Calculated properties

[PBEsol+D3(BJ)] fluorite-type AuIn2, -1% biaxial strain in the (001) plane: density of electronic states g(E) within roughly 0.2 eV on either side of the Fermi level = 0.326 states/eV per atom, average vF = 11.69 10⁵ m/s, strain-induced change in total energy = 1.644 meV/atom, average in-plane stress (σxx + σyy)/2 (tensile > 0) = -1.148 GPa
[DFT-r2SCAN] zinc metastannate (ZnSnO3) (Cm) (remark: doubtful: it includes the strain energy of another functional's geometry): E_f = -1.5 eV/atom
[HSE06@PBE] GaAlPSb (Pmm2) (remark: doubtful: the step to a band edge, which was taken from another method's bands, may not hold here): calculated energy gap = 0.9 eV
[TPSS] hcp ruthenium metal (P63/mmc): density of electronic states g(E) within roughly 0.2 eV on either side of the Fermi level = 0.767 states/eV per atom, average vF = 7.032 10⁵ m/s